Calculated properties

r2SCAN run on Sm4NdCe3N8 (space group R-3m) finished: net moment without the 4f moments of Nd and Sm = 0.00 μB per formula unit